aqueous conversion of [Pb(C3H4N2)2(H2O)2]²⁺ (distorted seesaw, singlet, ligand bound by 2 ring N, protonated at ring N ×2) to [Pb(C3H4N2)2(H2O)]²⁺ (trigonal pyramidal, singlet, ligand bound by 2 ring N, protonated at ring N ×2), balanced by liquid water; ligand, in any protonation state: imidazole / r2SCAN-D4/SMD//B3LYP-D4 with no outer waters (remark: not checked against measurements) / standard free energy change ΔG° at 25 °C 0.5 kJ/mol
the aqueous conversion of [VOF(OH)2(H2O)]⁻ (distorted trigonal bipyramidal, doublet) to [VOF(OH)2]⁻ (tetrahedral, doublet), balanced by liquid water / ωB97M-V/SMD//B3LYP-D4 with no outer waters (remark: not checked against measurements) / standard free energy change ΔG° at 25 °C 15.8 kJ/mol
aqueous conversion of [Ge(C2H2O3)(OH)3]⁻ (trigonal bipyramidal, singlet, ligand bound by 1 alcohol O and 1 carboxyl O) to [Ge(C2H3O3)(OH)4]⁻ (trigonal bipyramidal, singlet, ligand bound by 1 carboxyl O, protonated at alcohol O), balanced by liquid water; ligand, in any protonation state: glycolate / PBE0-D3(BJ)/SMD//B3LYP-D4 with no outer waters (remark: not checked against measurements) / standard free energy change ΔG° at 25 °C 27.7 kJ/mol
aqueous conversion of [WCl(OH)3(H2O)2] (distorted octahedral, triplet) to [WCl(OH)3(H2O)] (trigonal bipyramidal, triplet), balanced by liquid water / PBE0-D3(BJ)/SMD//B3LYP-D4 with no outer waters (remark: not checked against measurements) / standard free energy change ΔG° at 25 °C 6.8 kJ/mol